First-principles data

## AlAsS4 [Cmmm, no. 65], keeping the AlVS4 lattice
GGA-PBE results
calculated energy gap: 0.00 eV

## SrAl2 [Fd-3m], on the lattice of SrPd2
GGA-PBE results
calculated energy gap: 0.00 eV

## hexagonal La2O3 [P-3m1], at 3 GPa
GW (G₀W₀@PBE) results
calculated energy gap: 5.43 eV
expt.: La2O3 (P-3m1) at ambient pressure: band gap 6.0 eV (indirect, approximate)

## wurtzite gallium(III) nitride, at p = 8 GPa
GW (G₀W₀@PBEsol) results
calculated energy gap: 3.43 eV
expt.: GaN (wurtzite, P63mc) at ambient pressure: band gap 3.42 eV

## WHfCN [R3m]
GGA-PBE results
calculated energy gap: 0.00 eV

## SnCO4 [P2, no. 3]
GGA-PBE results
calculated energy gap: 1.79 eV

## ZrSSe, ultrathin sheet, biaxially strained in plane by +2%
HSE06@PBE results
calculated energy gap: 1.80 eV

## lanthanum yttrium aluminum oxide (LaYAl2O6) [P4/mmm, no. 123], at p = 5 GPa
HSE06@PBE results
calculated energy gap: 4.89 eV

## SnSe2, sheet, on the lattice of SnS2
GGA-PBEsol results
calculated energy gap: 0.51 eV

## SnGeSe2 [R3m, no. 160]
WC results
remark: doubtful
calculated energy gap: 0.31 eV

## GaB4N3P2 [R3m, no. 160]
GFN1-xTB (tight binding) results
calculated energy gap: 0.79 eV

## BaO2 [Cmmm]
GW (G₀W₀@PBEsol) results
calculated energy gap: 3.70 eV

## Mo3ReS6Se2 [P3m1]
GGA-PBE results
calculated energy gap: 0.00 eV

## magnesium zinc sulfide (MgZn4S5) [R3m, no. 160]
HSE results
calculated energy gap: 3.52 eV

## lithium tantalum niobium oxide (Li2TaNbO6) [P4/m, no. 83], at p = 8 GPa
HSE06@PBE results
calculated energy gap: 4.00 eV

## W3MoO12 [Pmm2], +2.25% biaxial strain in the (001) plane
HSE06@PBE results
calculated energy gap: 1.90 eV

## HfO2 [P42/nmc]
GW (G₀W₀@PBE) results
calculated energy gap: 6.35 eV
expt.: HfO2 (phase not stated): band gap 6.07 eV

## SnGeSeTe [Pmc21], +2% biaxial strain in the (100) plane, other dimensions held
HSE03 results
calculated energy gap: 0.73 eV

## Pd2Pt2GeSi3 [Pm, no. 6], [010] axis strained uniaxially by -2.25%
WC results
calculated energy gap: 0.00 eV

## La4Sb3 [I-43d]
vdW-DF-cx results
calculated energy gap: 0.00 eV
expt.: band gap 0 eV (anti-Th3P4 type, a metal, no gap)

## zinc-blende ZnS [F-43m]
GW (G₀W₀@PBE) results
calculated energy gap: 3.31 eV
expt.: band gap 3.8 eV (cubic, single crystal)

## Cd8Se3Te5 [Pm, no. 6], ordered Pm structure with 50% unlike-atom pairs
HSE results
calculated energy gap: 1.26 eV

## tin zirconium sulfide (SnZrS2) [R-3m, no. 166], at p = 1 GPa
DFT-LDA results
calculated energy gap: 0.00 eV

## HZO [P2_1, no. 4], +3.6% biaxial strain parallel to (010), zero out-of-plane strain
PBE0@PBE results
calculated energy gap: 6.48 eV

## gallium(II) sulfide [P-6m2, no. 187]
HSE06@PBE results
calculated energy gap: 2.24 eV
expt.: GaS (P63/mmc): band gap 2.53 eV

## cubic cadmium selenide [F-43m, no. 216]
HSEsol results
calculated energy gap: 1.38 eV
expt.: band gap 1.7 eV (sphalerite, 300 K, direct)

## titanium tungsten arsenide (TiWAs2) [Imm2, no. 44], +0.5% (010) biaxial strain
HSEsol results
calculated energy gap: 0.00 eV

## Li-Pb-Sn compound Li2PbSn [P4/mmm, no. 123]
SCAN results
calculated energy gap: 0.00 eV

## TiHfCN [P4/mmm, no. 123]
MS2 results
calculated energy gap: 0.00 eV

## bismuth(III) phosphate [Cmcm, no. 63], at p = 12 GPa
HSE06@PBE results
calculated energy gap: 5.15 eV
expt.: BiPO4 (phase not stated) at ambient pressure: band gap 3.85 eV

## magnesium zinc tin oxide (MgZnSn2O6) [R3, no. 146], +3.6% biaxial strain parallel to (0001), zero out-of-plane strain
GGA-PBEsol results
calculated energy gap: 1.47 eV

## YInGa2O6 [R3], +3% biaxial strain in the (10-10) plane
GGA-PBEsol results
calculated energy gap: 1.84 eV